First-principles data

vacancy-compensated B-doped Hf₀.₅Zr₀.₅O₂ (monoclinic, P21/c) with 6.25% B on cation sites and 1.56% vacancies on O sites, fully relaxed, single Hf₁₅Zr₁₅B₂O₆₃ SQS
functional: r2SCAN+rVV10
Bader charge of B (average): 2.42 e
Bader charge of Hf (average): 2.72 e
Bader charge of Zr (average): 2.68 e
Bader charge of O (average): -1.36 e